Calculated properties

We ran DFT-PBEsol on CoGaNa2O4 [C2/m] (+2.4% uniaxial deformation along [010]) and found that its longest Ga bond length in the first coordination shell is 2.026 Å and its strain averaged over the two transverse directions is -0.528 %. We ran DFT-PBEsol on Ga3As2Sb [Imm2] and found that its longest Ga bond length in the first coordination shell is 2.638 Å. We ran DFT-PBEsol on AsGa3PSb [Imm2] and found that its longest Ga bond length in the first coordination shell is 2.590 Å. We ran DFT-PBE on ordered Al0.5Ga1.5O3 [Cm] (+2% uniaxial deformation along [001]) and found that its longest Ga bond length in the first coordination shell is 2.109 Å and its strain averaged over the two transverse directions is -0.627 %. When AsGa2InP2 [Imm2] (+1.2% uniaxial deformation along [100]) is calculated with DFT-PBEsol, the longest Ga bond length in the first coordination shell is 2.441 Å and the strain averaged over the two transverse directions is -0.292 %. We ran DFT-PBEsol on ordered AgGaSe0.5S1.5 [P1] ((001) biaxial strain, ε = +2.4%) and found that its longest Ga bond length in the first coordination shell is 2.628 Å and its out-of-plane strain normal to (001) is -1.860 %. We ran DFT-PBEsol on ordered In0.75Ga0.25P0.25Sb0.5As0.25 [Pmm2] and found that its longest Ga bond length in the first coordination shell is 2.620 Å. We ran DFT-PBEsol on AlAs2Ga2P [Cm] ((001) biaxial strain, ε = -1%) and found that its longest Ga bond length in the first coordination shell is 2.445 Å and its out-of-plane strain normal to (001) is 0.770 %. When B2GaN2P [Cm] (at 15 gigapascals) is calculated with rev-vdW-DF2, the longest Ga bond length in the first coordination shell is 1.818 Å and the relative volume change is -18.41 %. We ran DFT-PBE on InGaTe2 [I222] (+1% uniaxial strain along [100]) and found that its longest Ga bond length in the first coordination shell is 3.641 Å and its strain averaged over the two transverse directions is -0.258 %. When AlGaO4Zn [Imma] ((001) biaxial strain, ε = -2.4%) is calculated with DFT-PBEsol, the longest Ga bond length in the first coordination shell is 2.023 Å and the out-of-plane strain normal to (001) is 2.713 %. We ran DFT-PBE on Al2As3Ga [Cmcm] (at 8 gigapascals) and found that its longest Ga bond length in the first coordination shell is 2.467 Å and its relative volume change is -10.54 %. When ordered Ga0.25Al0.75N [Pm] ((001) biaxial strain, ε = +0.75%) is calculated with DFT-PBEsol, the longest Ga bond length in the first coordination shell is 1.967 Å and the out-of-plane strain normal to (001) is -0.472 %. When AlGaInN3 [Cm] ((001) biaxial strain, ε = -0.5%) is calculated with DFT-PBEsol, the longest Ga bond length in the first coordination shell is 1.988 Å and the out-of-plane strain normal to (001) is 0.403 %. When monoclinic Ga2O3 ((100) biaxial strain, ε = +2%) is calculated with DFT-PBEsol, the longest Ga bond length in the first coordination shell is 2.116 Å and the out-of-plane strain normal to (100) is -2.454 %. We ran DFT-PBE on In2Ga2SeTe3 [Fmm2] (+2.4% biaxial strain in the (001) plane) and found that its longest Ga bond length in the first coordination shell is 2.699 Å. We ran DFT-PBEsol on AsGaInN [Pm] (+0.5% uniaxial deformation along [010]) and found that its longest Ga bond length in the first coordination shell is 2.140 Å and its strain averaged over the two transverse directions is -0.128 %. When AlGaO3 [Cm] ((001) biaxial strain, ε = +1%) is calculated with DFT-PBEsol, the longest Ga bond length in the first coordination shell is 2.096 Å and the out-of-plane strain normal to (001) is -0.569 %. We ran DFT-PBEsol on BiGaZr2 [Amm2] and found that its longest Ga bond length in the first coordination shell is 2.859 Å. We ran DFT-PBEsol on Al2AsGa4P5 [Pmm2] (-1% uniaxial deformation along [010]) and found that its longest Ga bond length in the first coordination shell is 2.417 Å and its strain averaged over the two transverse directions is 0.240 %. We ran DFT-PBE on ordered Sc0.6Al0.2Ga0.2N [Imm2] ((010) biaxial strain, ε = +0.75%) and found that its longest Ga bond length in the first coordination shell is 2.220 Å and its out-of-plane strain normal to (010) is -0.556 %. We ran DFT-PBE on ordered In0.5Ga0.5As0.5Sb0.5 [Pmm2] (at 1.5 gigapascals) and found that its longest Ga bond length in the first coordination shell is 2.649 Å and its relative volume change is -2.917 %. We ran DFT-r2SCAN on ordered In0.75Al0.125Ga0.125S [Amm2] ((010) biaxial strain, ε = +2.4%) and found that its longest Ga bond length in the first coordination shell is 2.309 Å and its out-of-plane strain normal to (010) is -2.542 %. When ordered In0.5Al0.125Ga0.375P0.75As0.25 [Pm] ((001) biaxial strain, ε = -0.8%) is calculated with DFT-PBE, the longest Ga bond length in the first coordination shell is 2.458 Å and the out-of-plane strain normal to (001) is 0.397 %. When Sc2InAlGaN5 [Cm] (-1.5% biaxial strain in the (001) plane) is calculated with DFT-PBE, the longest Ga bond length in the first coordination shell is 2.103 Å and the out-of-plane strain normal to (001) is 1.504 %. We ran DFT-PBE on ScGaAl2N4 [Cm] (+1.6% biaxial strain in the (010) plane) and found that its longest Ga bond length in the first coordination shell is 2.063 Å and its out-of-plane strain normal to (010) is -1.015 %. When ordered In0.25Ga0.75As0.5Sb0.5 [Pm] ((001) biaxial strain, ε = -2%) is calculated with DFT-PBE, the longest Ga bond length in the first coordination shell is 2.713 Å and the out-of-plane strain normal to (001) is 1.070 %. When GaTa [Cmmm] (+3% uniaxial strain along [010]) is calculated with DFT-PBE, the longest Ga bond length in the first coordination shell is 3.114 Å and the strain averaged over the two transverse directions is -0.795 %. When AlGa5P6 [C222] ((001) biaxial strain, ε = +2.4%) is calculated with DFT-r2SCAN, the longest Ga bond length in the first coordination shell is 2.386 Å and the out-of-plane strain normal to (001) is -2.130 %. When Al2GaInN12Sc8 [P-1] is calculated with DFT-PBE, the longest Ga bond length in the first coordination shell is 2.205 Å. We ran DFT-PBE on ordered In0.5Ga0.25Al0.25N [Cm] (-1% uniaxial deformation along [100]) and found that its longest Ga bond length in the first coordination shell is 2.027 Å and its strain averaged over the two transverse directions is 0.270 %. When ordered ScTaAl1.5Ga0.5Si2 [C2] ((001) biaxial strain, ε = -2%) is calculated with DFT-PBE, the longest Ga bond length in the first coordination shell is 3.354 Å and the out-of-plane strain normal to (001) is 1.294 %.